Relaxed structures from a DFT study of COH adsorbed on Rh(100)

They can include metastable forms and reference structures, such as a clean host or a free molecule. Learned potentials proposed many of the starting structures, and made any amorphous part.

A slab (CHORh80), relaxed in rev-vdW-DF2 with the first 48 atoms held:
83
Lattice="10.7803 0 0 0 10.7803 0 0 0 25" pbc="T T F"
Rh 0 0 6
Rh 2.695 0 6
Rh 5.39 0 6
Rh 8.085 0 6
Rh 0 2.695 6
Rh 2.695 2.695 6
Rh 5.39 2.695 6
Rh 8.085 2.695 6
Rh 0 5.39 6
Rh 2.695 5.39 6
Rh 5.39 5.39 6
Rh 8.085 5.39 6
Rh 0 8.085 6
Rh 2.695 8.085 6
Rh 5.39 8.085 6
Rh 8.085 8.085 6
Rh 1.347 1.347 7.906
Rh 4.043 1.347 7.906
Rh 6.738 1.347 7.906
Rh 9.433 1.347 7.906
Rh 1.347 4.043 7.906
Rh 4.043 4.043 7.906
Rh 6.738 4.043 7.906
Rh 9.433 4.043 7.906
Rh 1.347 6.738 7.906
Rh 4.043 6.738 7.906
Rh 6.738 6.738 7.906
Rh 9.433 6.738 7.906
Rh 1.347 9.433 7.906
Rh 4.043 9.433 7.906
Rh 6.738 9.433 7.906
Rh 9.433 9.433 7.906
Rh 0 0 9.811
Rh 2.695 0 9.811
Rh 5.39 0 9.811
Rh 8.085 0 9.811
Rh 0 2.695 9.811
Rh 2.695 2.695 9.811
Rh 5.39 2.695 9.811
Rh 8.085 2.695 9.811
Rh 0 5.39 9.811
Rh 2.695 5.39 9.811
Rh 5.39 5.39 9.811
Rh 8.085 5.39 9.811
Rh 0 8.085 9.811
Rh 2.695 8.085 9.811
Rh 5.39 8.085 9.811
Rh 8.085 8.085 9.811
Rh 1.342 1.349 11.728
Rh 4.044 1.348 11.694
Rh 6.742 1.347 11.73
Rh 9.432 1.347 11.745
Rh 1.344 4.046 11.724
Rh 4.042 4.047 11.73
Rh 6.738 4.043 11.729
Rh 9.431 4.039 11.738
Rh 1.351 6.739 11.738
Rh 4.042 6.737 11.745
Rh 6.734 6.736 11.738
Rh 9.433 6.738 11.729
Rh 1.346 9.431 11.728
Rh 4.045 9.427 11.728
Rh 6.742 9.429 11.724
Rh 9.434 9.436 11.738
Rh 2.72 0.025 13.607
Rh 5.378 0.01 13.609
Rh 0.006 2.699 13.553
Rh 2.705 2.683 13.608
Rh 5.361 2.666 13.616
Rh 8.074 2.697 13.555
Rh 0.002 5.388 13.554
Rh 2.692 5.384 13.554
Rh 5.392 5.379 13.555
Rh 8.082 5.387 13.554
Rh 0.003 8.088 13.555
Rh 2.693 8.097 13.555
Rh 5.394 8.091 13.553
Rh 8.083 8.087 13.554
Rh 0.012 10.778 13.555
Rh 8.079 10.776 13.554
C 4.04 1.344 14.598
O 4.078 1.377 15.957
H 3.41 0.761 16.326

A slab (CHORh80), relaxed in rev-vdW-DF2 with the first 48 atoms held:
83
Lattice="10.7803 0 0 0 10.7803 0 0 0 25" pbc="T T F"
Rh 0 0 6
Rh 2.695 0 6
Rh 5.39 0 6
Rh 8.085 0 6
Rh 0 2.695 6
Rh 2.695 2.695 6
Rh 5.39 2.695 6
Rh 8.085 2.695 6
Rh 0 5.39 6
Rh 2.695 5.39 6
Rh 5.39 5.39 6
Rh 8.085 5.39 6
Rh 0 8.085 6
Rh 2.695 8.085 6
Rh 5.39 8.085 6
Rh 8.085 8.085 6
Rh 1.347 1.347 7.906
Rh 4.043 1.347 7.906
Rh 6.738 1.347 7.906
Rh 9.433 1.347 7.906
Rh 1.347 4.043 7.906
Rh 4.043 4.043 7.906
Rh 6.738 4.043 7.906
Rh 9.433 4.043 7.906
Rh 1.347 6.738 7.906
Rh 4.043 6.738 7.906
Rh 6.738 6.738 7.906
Rh 9.433 6.738 7.906
Rh 1.347 9.433 7.906
Rh 4.043 9.433 7.906
Rh 6.738 9.433 7.906
Rh 9.433 9.433 7.906
Rh 0 0 9.811
Rh 2.695 0 9.811
Rh 5.39 0 9.811
Rh 8.085 0 9.811
Rh 0 2.695 9.811
Rh 2.695 2.695 9.811
Rh 5.39 2.695 9.811
Rh 8.085 2.695 9.811
Rh 0 5.39 9.811
Rh 2.695 5.39 9.811
Rh 5.39 5.39 9.811
Rh 8.085 5.39 9.811
Rh 0 8.085 9.811
Rh 2.695 8.085 9.811
Rh 5.39 8.085 9.811
Rh 8.085 8.085 9.811
Rh 1.345 1.348 11.73
Rh 4.048 1.348 11.732
Rh 6.739 1.349 11.731
Rh 9.432 1.35 11.732
Rh 1.346 4.043 11.731
Rh 4.044 4.043 11.73
Rh 6.743 4.043 11.739
Rh 9.428 4.043 11.74
Rh 1.344 6.737 11.731
Rh 4.048 6.738 11.732
Rh 6.74 6.737 11.732
Rh 9.431 6.737 11.734
Rh 1.351 9.433 11.73
Rh 4.044 9.433 11.732
Rh 6.731 9.432 11.738
Rh 9.441 9.432 11.74
Rh 0.021 0.008 13.554
Rh 2.697 0.001 13.553
Rh 5.378 0.009 13.555
Rh 0.001 2.696 13.555
Rh 2.696 2.693 13.553
Rh 5.391 2.696 13.554
Rh 8.084 2.689 13.559
Rh 0.002 5.388 13.555
Rh 2.696 5.392 13.553
Rh 5.391 5.389 13.554
Rh 8.084 5.397 13.56
Rh 0.021 8.078 13.556
Rh 2.697 8.084 13.553
Rh 5.377 8.076 13.556
Rh 8.092 0.018 13.667
Rh 8.091 8.07 13.674
C 8.239 9.437 14.996
O 8.354 9.412 16.3
H 8.398 10.327 16.658
